Ge1 Nb1 Pd1 [P-62m], neutral interstitial H, supercell of 27 atoms; DFT-PBEsol; density of states N(E) averaged over approximately E_F ± 0.4 eV: 0.663 states/eV per atom
Co2C (dicobalt carbide) [Pnnm], substitutional Sb on the Co site, 1 in every 16 substituted; hybrid DFT (HSE06); density of states N(E) averaged over approximately E_F ± 0.4 eV: 0.397 states/eV per atom
SnGeSi3 [C2/m]; DFT (LDA); density of states N(E) averaged over approximately E_F ± 0.4 eV: 0.070 states/eV per atom
ScCu4ZnAl2 [P4/mmm], Si substituting for Al (8-fold site), 1 in 8; hybrid DFT (HSE06); density of states N(E) averaged over approximately E_F ± 0.4 eV: 0.271 states/eV per atom
Ga1 Ti6 Zn1 [Pm-3]; MS-B86bl; density of states N(E) averaged over approximately E_F ± 0.4 eV: 1.098 states/eV per atom
Ru5 Si3 [P63/mcm], neutral interstitial H, supercell of 32 atoms; hybrid DFT (HSE06); density of states N(E) averaged over approximately E_F ± 0.4 eV: 0.435 states/eV per atom
B1 plutonium selenide; DFT (r2SCAN); density of states N(E) averaged over approximately E_F ± 0.4 eV: 1.208 states/eV per atom; spin polarisation in the vicinity of the Fermi level: 80.42 %; max. atomic spin moment m_s: 5.226 μ_B
Mg5Sc6Al [Cmmm]; DFT (LDA); density of states N(E) averaged over approximately E_F ± 0.4 eV: 0.987 states/eV per atom
As3 La8 N1 P3 [R-3m], neutral As-site vacancy, supercell of 30 atoms; DFT (r2SCAN); density of states N(E) averaged over approximately E_F ± 0.4 eV: 0.567 states/eV per atom
Bi2 Sb1 Zr4 [I-42d], substitutional Sn on the Sb site, 1 in every 4 substituted; MS0; density of states N(E) averaged over approximately E_F ± 0.4 eV: 0.714 states/eV per atom
O1 Sc4 [Pm-3m], neutral interstitial O, supercell of 35 atoms; hybrid DFT (HSE06); density of states N(E) averaged over approximately E_F ± 0.4 eV: 1.008 states/eV per atom
B11 TiAu [P4/nmm], substitutional Ca on the Ti site, 1 in every 16 substituted; hybrid DFT (HSE06); density of states N(E) averaged over approximately E_F ± 0.4 eV: 0.453 states/eV per atom
LaNi3GaB [P-31m]; DFT-PBEsol; density of states N(E) averaged over approximately E_F ± 0.4 eV: 0.647 states/eV per atom
Ge1 S5 Sc5 [C2/m], substitutional Se on the S site (site 2 of 3), 1 in every 20 substituted; DFT (LDA); density of states N(E) averaged over approximately E_F ± 0.4 eV: 0.231 states/eV per atom
Ag3 Cr1 S4 [I-42m]; DFT-PBEsol; density of states N(E) averaged over approximately E_F ± 0.4 eV: 0.345 states/eV per atom; spin polarisation in the vicinity of the Fermi level: 67.55 %; max. atomic spin moment m_s: 1.074 μ_B
V (vanadium metal) [Im-3m], substitutional Co, doped with 12.5% cobalt; vdW-DF3-opt1; density of states N(E) averaged over approximately E_F ± 0.4 eV: 1.341 states/eV per atom
Cu1 Nb4 Si1 [P4/mcc]; rMS-RPBEl; density of states N(E) averaged over approximately E_F ± 0.4 eV: 0.869 states/eV per atom
Co1 Sc1 Sn4 [Fmmm], neutral Sn-site vacancy (site 1 of 2), supercell of 24 atoms; vdW-DF2; density of states N(E) averaged over approximately E_F ± 0.4 eV: 0.614 states/eV per atom
Rh1 Zn15 [P312], neutral Zn-site vacancy (site 1 of 5), supercell of 48 atoms; HSEsol; density of states N(E) averaged over approximately E_F ± 0.4 eV: 0.211 states/eV per atom
Pt1 Sn2 Ti6 [P-62m], neutral interstitial Ti, supercell of 27 atoms; HLE17; density of states N(E) averaged over approximately E_F ± 0.4 eV: 1.262 states/eV per atom
Se8 Ta1 W3 [Imm2], neutral W antisite on the Se site (site 1 of 4), supercell of 24 atoms; HSE06+D3(BJ); density of states N(E) averaged over approximately E_F ± 0.4 eV: 0.042 states/eV per atom
Al3 In1 Sr2 Zn4 [P-4m2], neutral Al antisite on the Zn site (site 1 of 3), supercell of 30 atoms; DFT (r2SCAN); density of states N(E) averaged over approximately E_F ± 0.4 eV: 0.334 states/eV per atom
C2 Mo1 Si1 [P1]; hybrid DFT (HSE06); density of states N(E) averaged over approximately E_F ± 0.4 eV: 0.235 states/eV per atom
La1 N3 Ta1 Zr1 [P21/m], neutral La antisite on the Zr site, supercell of 24 atoms; TM; density of states N(E) averaged over approximately E_F ± 0.4 eV: 0.321 states/eV per atom